compound, space group, theory, result
intermetallic Ca₂InGa₃Al₄, P4̄m2, r²SCAN, unscreened plasma energy of free electrons 4.65 eV; least unscreened plasma energy over polarisations 1.91 eV; lowest plasmon 13.15 eV; sunlight absorbed by an opaque piece 39 %; daylight through a 10 nm film 14 %; width of hyperbolic range 0.21 eV
La₂SiTe, R3̄m, r2SCAN+rVV10, formation energy -1.36 eV per atom